According to HSE, a defect pair of a substitutional gallium impurity at the silicon site and an interstitial hydrogen atom in low quartz (silica) (charge +1, spin 1/2, about C1 symmetry, nucleus: Si with 4 O at 1.58 to 1.70 Å, 1.7 Å from the atom with the most spin) (remark: HSE06, which gave the structure, may spread the hole too far; the isotropic part lacks core polarization) has a ²⁹Si HFC Axx (principal value of smallest magnitude) of 28.7 MHz, a ²⁹Si A-tensor principal component of second-largest magnitude of 29.8 MHz and a ²⁹Si HF tensor principal value Aii (largest in magnitude) of 31.2 MHz.

At the optB88-vdW//rev-vdW-DF2 level, cyclo[CCHCHCHCH]* on Al-terminated Al₃Ti(110) (remark: the same calculation in rev-vdW-DF2 missed its lab check) shows an energy of formation from CH₄(g) and H₂(g) of 5.73 eV.

According to r2SCAN+rVV10, monoclinic HfO₂ (space group P21/c) in which aluminum substitutes for 12.5% of the cations, filling one by one consecutive cation layers normal to b of the polar phase, and 3.12% of the oxygen sites are left empty to compensate (Hf₂₈Al₄O₆₂ supercell, zero stress) has a cell angle beta of 99.5 degrees and a unit-cell volume per cation site of 33.83 Å³.

According to rev-vdW-DF2//r2SCAN+rVV10, PhSH adsorbed on β-Si3N4(0001) with 6.0 NH2 and 6.0 NH per nm² (coverage 0.67 × 10¹⁴ cm⁻², molecular state) (remark: not checked against measurements) has an adsorption energy, negative when adsorption is favourable of -0.49 eV.

According to r2SCAN on rescaled PBEsol geometries, a substrate-free layer, 2.96 nm thick, parallel to the (100) plane of cubic cobalt aluminide (space group Pm3̄m, no. 221) (conduction along [011] at 300 K, 21 layers of atoms, each face ending in aluminum) (remark: not checked against measurements; a lower magnetic state may have been missed) has a ballistic conductance divided by width (Gb/W) of 16.3 G₀/nm, a ballistic conductance normalised to cross-sectional area of 0.425 ×10¹⁵ S/m², a (G_bal/A)/(G_bal/A)_bulk of 1.12, a conductivity relative to bulk at the same constant relaxation time of 1.12 and a majority-spin fraction of the ballistic conductance of 71 %.

At the rev-vdW-DF2 level, adsorbed layer of O atoms on Cu(111) (slab area 0.9 × 10⁻¹⁴ cm² per cell) (remark: the surface itself rearranges; may be far too high, as forms that rebuild the surface were set aside) shows an E_f per adsorbate at 12.2 nm⁻² (average, referenced to O₂(g)) of -1.05 eV.

According to r²SCAN, an O atom (bonded to 1 In, 1 Ga and 1 Zn; 3.57 Å from the defect) at interstitial H (charge -1; as a hydroxyl; nearest metals Zn at 2.3 Å, Zn at 2.6 Å, In at 2.9 Å, In at 3.0 Å and In at 3.3 Å) in amorphous InGaZnO4 of low density (5.24 g/cm³) (remark: such values missed their lab check; a learned potential made the glass; metals trap two of the electrons, and in HSE06 such forms are almost never as stable as charge +1) has a ¹⁷O QCC (C_Q) of 5.30 MHz and a quadrupolar asymmetry parameter ηQ of 0.47.

At the LAK on r2SCAN geometries level, an O atom (bonded to 1 In, 1 Ga and 2 Zn; to 1 In, 1 Ga and 1 Zn without the defect; 1.45 Å from the defect) at interstitial H (charge -1; as a hydroxyl; nearest metals Ga at 2.2 Å, Zn at 2.2 Å, Ga at 2.5 Å, Zn at 2.6 Å and In at 3.1 Å) in amorphous indium gallium zinc oxide with an atomic ratio of In:Ga:Zn = 4:2:3 (remark: such values missed their lab check; a learned potential made the glass; metals trap two of the electrons, and in HSE06 such forms are almost never as stable as charge +1; includes a lasting rearrangement of the glass) shows a ¹⁷O QCC (C_Q) of -2.39 MHz.

At the HSE06 ΔSCF on r2SCAN geometries level, a Zn atom (with a share of the trapped electrons; neighbours O at 2.00, 2.01 and 2.28 Å; nearest metal Zn at 2.59 Å; 1.69 Å from the defect) at an O vacancy (charge 0; the missing O was bonded to 1 In and 3 Zn; nearest metals Zn at 1.7 Å, Zn at 1.9 Å, In at 2.2 Å, Zn at 2.4 Å and Zn at 3.1 Å) in amorphous InZnO_x (In/Zn = 1/3) (remark: not checked against measurements; a learned potential made the glass; it may ionize in a larger cell) shows a Zn 2p chemical shift in binding energy, referenced to the average of all Zn sites in the defect-free film of -0.13 eV.

At the LAK on r2SCAN geometries level, an O atom (bonded to 1 In and 2 Ga; 3.06 Å from the defect) at an O vacancy holding two H (charge +2; as one H on metal and a hydroxyl; the missing O was bonded to 4 Ga; nearest metals Ga at 1.8 Å, Ga at 2.0 Å, Ga at 2.2 Å, Ga at 2.2 Å and Ga at 3.3 Å) in amorphous InGaO_x (In/Ga = 1/2) (remark: such values missed their lab check; a learned potential made the glass) shows a ¹⁷O QCC (C_Q) of 5.22 MHz.

At the rev-vdW-DF2 level, the CH₃CH(CH₃)NC(CH₂)NC(CH₃)CH₃ adsorbate on the Ni/Si-terminated NiSi(111) facet (remark: this method missed its lab check) shows an energy of formation from CH₄(g), NH₃(g) and H₂(g) of 5.84 eV.

According to RPBE-D3//r2SCAN+rVV10, NH3 adsorbed on AlN(0001), with NH2 on three in four of the top Al atoms and NH3 on the rest (coverage 1.00 × 10¹⁴ cm⁻², molecular state) (remark: not checked against measurements; the slab has an unscreened polarization field) has an adsorption energy, negative when adsorption is favourable of -0.22 eV.

At the GGA-PBEsol level, (Dy + Ta)-doped rutile TiO₂ (8-f.u. cell, Ti sites substituted with 1 Dy and 1 Ta) (minimum-energy arrangement among those tried, cell and ions relaxed to zero stress, Cm, a ≤ b along the undistorted rutile axes, single-domain state, fixed cell, 0 K) (remark: the same calculation in r2SCAN+rVV10 missed its lab check; the cell is polar, so this may be a frozen ferroelectric's response; undoped rutile TiO2 comes out much too soft) shows a dielectric constant along b between fields of ±1 MV/cm of 128, a ΔPb at 1 MV/cm (stiffer polarity) of 9.45 μC/cm², an ESD at 1 MV/cm along b (stiffer bias polarity) of 4.03 J/cm³, a change in polarization on applying 1 MV/cm along the softer of the ±b directions of 13.11 μC/cm² and a charged energy density for a b-axis field of 1 MV/cm with the dielectrically softer polarity of 6.14 J/cm³.

According to r²SCAN, polar orthorhombic (Pca21) ZrO2 with S on 6.25% of the anion sites (stress-free, Zr32O60S4 cell, single domain, axis 1 the long one and 3 along the polarization as counted from fluorite) (remark: not checked against measurements) has a stiffness coefficient C11 of 330 GPa, a stiffness coefficient C22 of 319 GPa, a stiffness coefficient C33 of 317 GPa, a stiffness coefficient C23 of 119 GPa, a stiffness coefficient C13 of 97 GPa and a stiffness coefficient C12 of 152 GPa.

At the HSE level, Cr on Ge's site in diamond-cubic Ge (space group Fd-3m) (charge -1, 3 unpaired electrons) (remark: from a small supercell, whose images affect the defect strongly) shows a nearest-neighbor Cr–Ge distance of 2.46 angstrom, a spring constant for stretching between chromium and the closest germanium atom of 7.6 eV/Å², a Cr–Ge distance (2nd to 4th nearest Ge atoms) of 2.46 angstrom and a k_stretch(Cr–Ge) for the 2nd–4th closest Ge atoms to Cr of 6.6 eV/Å².

According to DD-PBE0 on HSE06 geometries, a defect pair of a substitutional gallium impurity at the zinc site and a zinc monovacancy in wurtzite zinc oxide (space group P6₃mc, no. 186) (charge 0, spin 1/2, about C1 symmetry, nucleus: O with 4 Zn at 1.96 to 1.99 Å, 3.01 Å from the atom with the most spin, the higher in isotropic coupling's size of 2 such) has a ¹⁷O A_iso of -4.02 MHz, a ¹⁷O anisotropic HFCC A_aniso (A∥ = A_iso + 2A_aniso) of -6.04 MHz, a nuclear quadrupole coupling constant of ¹⁷O of -0.57 MHz and a spin density integrated over the atom's Voronoi cell of 0.033 electrons.

At the rev-vdW-DF2 level, the decomposition of surface-bound CH₂ to surface-bound CH and hydrogen adatom on Co(0001) shows a carbon-hydrogen distance in the activated complex (bond being broken) of 1.58 angstrom, a magnitude of the imaginary vibrational wavenumber at the saddle point, slab kept rigid of 729 cm-1, a net charge on the adsorbate at the saddle point (Bader partitioning) of -0.51 e and a ΔZPE‡ (forward) of -0.08 eV.

At the rev-vdW-DF2 level, (3-aminopropyl)triethoxysilane adsorbed on TiN(111), with a full layer of NH in the places of the next N (coverage 0.68 × 10¹⁴ cm⁻², molecular state) (remark: not checked against measurements; an idealized termination) shows an adsorption energy, negative when adsorption is favourable of -0.83 eV.

At the RPBE//rev-vdW-DF2 level, Si₂Cl₆ on Si-terminated NiSi₂(111) (remark: the same calculation in rev-vdW-DF2 missed its lab check) shows a surface binding energy of the adsorbate, Eb (negative if bound) of 0.38 eV and an energy of formation from HCl(g), SiH₄(g) and H₂(g) of -3.64 eV.

According to r²SCAN, Ru_Sc at the Σ5 (310)[001] STGB in L1₂ Al₃Sc (solute on the roomiest Sc site, 1.06 nm² of boundary per solute atom) (remark: not checked against measurements) has an E_seg vs. substitutional solute in bulk Al₃Sc (E_seg < 0: segregation favored) of -0.08 eV.

According to transition-state theory on r2SCAN+rVV10, the reaction HfCp2Cl2 → Hf(C5H5)2Cl* + Cl* (HfCp2Cl2 = dichlorobis(cyclopentadienyl)hafnium) at a full inhibitor layer of (dimethylamino)trimethylsilane (bound by SiMe3(NMe2) → SiC5H14N* + ½ H2; 1.9 per nm²), less one molecule per cell, on bare Ru(0001) (1.57 nm² cell, gas at 10 Pa) (remark: not checked against measurements; from a constrained structure, not a true saddle; the product can fall back, so it assumes a further step that takes 1 s; with estimated vibrations) has a common logarithm of the net per-site reaction rate in s⁻¹ at 150 °C, competition from other reactions ignored of 1.4, a common logarithm of the net per-site reaction rate in s⁻¹ at 250 °C, competition from other reactions ignored of 1.3 and a common logarithm of the net per-site reaction rate in s⁻¹ at 350 °C, competition from other reactions ignored of 1.1.

According to CCSD(T)//PBE0-D3(BJ), the gas-phase reaction YCp2(NEtMe) → YCp2 + NEtMe (remark: not checked against measurements; the program warned about an electronic state) has an enthalpy of bond dissociation at 298 K of 360.5 kJ/mol.

At the PBE0-D3(BJ)//ωB97X-D3(BJ) level, SiCl₃⁻ formation through loss of neutral SH in DEA to gaseous SiCl₃(SH) (remark: not checked against measurements) shows a thermochemical threshold Eth(0 K) of 0.92 eV.

According to ωB97X-D3(BJ), the gas-phase reaction Si(CH3)2(N(CH3)2)2 + B(OH)(OSiH3)2 → Si(CH3)2(N(CH3)2)(OB(OSiH3)2) + HN(CH3)2 (second reactant: a molecular model of boron's hydroxyl; surface modeled: silica) has a length of the reacting Si–N bond in the first reactant of 1.73 angstrom, a BO_Mayer(Si–N) of the reacting bond in reactant 1 of 1.09, a Hirshfeld charge of Si in the first reactant of 0.43 e, a reacting H-O bond distance in reactant 2 of 0.96 angstrom and a Mayer bond order of the reacting H-O bond in the second reactant of 0.91.